{"compound": "orthorhombic GeSe", "system": "erbium replacing germanium", "method": "DD-RSH-CAM", "distance from the Er atom to its nearest neighbour, Se (charge +1) [Å]": 2.84, "displacement of the Er atom from the lattice site (charge +1) [Å]": 0.58}